First-principles data

Q: What does r2SCAN+U give for Na3CoO4 in Pmn21?
A: The highest magnetic moment on any atom is 2.41 μB, the μ0M is 0.40 T and the energy of the lowest non-ferromagnetic order relative to the ferromagnetic state is 2 meV per magnetic atom.